{"formula": "Ir(111), with a quarter layer of O in fcc hollows (2×2)", "case": "surface Ir atom (bonded to 9 Ir, and to Se of the adsorbate; 1.2 Å below the adsorbate-free surface's top heavy atom) beside intact adsorbed H2Se, coverage 0.98 per nm²", "xc": "PBEsol ΔSCF on r²SCAN+rVV10 geometries", "remark": "its lab check passed, but had no case like this", "Ir 4f7/2 binding energy (referenced to the Fermi level, calibrated to one measured line) [eV]": 60.48, "XPS chemical shift of Ir 4f7/2 from the substrate component [eV]": -0.33}